First-principles data

According to r2SCAN+rVV10, a loss peak (mostly the symmetric Si-H stretch of SiH3 bonded to Si) in the infrared difference spectrum (after less before, reacting groups only, field normal to the surface, 20 cm-1 line width) of the step SiH3* → SiH* + H2(g) (at two bonded surface atoms (Si-SiH3 and Si-H)) on otherwise H-saturated Si(110) surface (1.3 nm² surface cell) (remark: the product may have lower forms) has a vibrational frequency in the harmonic approximation of 2190 cm-1. At the r2SCAN+rVV10 level, the band of the bend of CH bonded to two C and Ru (mixed with the C-C stretch of CH bonded to two C and Ru; the 3rd highest in wavenumber of 5 such; 2 modes per cell) at the reacting site after the step O-H* + Ru(EtCp)(dmpd) → O-Ru(EtCp)* + Hdmpd (dmpd = 2,4-dimethylpentadienyl) on (101)-oriented alpha-cristobalite SiO$_{2}$ with 4.9 Q3 Si-OH surface sites per nm² (1.6 nm² surface cell) (remark: such values missed their lab check in r2SCAN+rVV10; the product may have lower forms) shows an intensity-weighted ⟨ν̃_harm⟩ of 1214 cm-1. According to r2SCAN, substitutional C on the Si site next to substitutional P on the Si site in beta-trisilicon tetranitride (charge 0, C1 symmetry, local vibrational mode: the highest of 4, mainly a stretch of N-P) has a vibrational frequency in the harmonic approximation of 1302 cm-1 and a harmonic wavenumber after ¹⁴N → ¹⁵N isotope substitution at an N site 1.54 Å from the defect P atom of 1269 cm-1.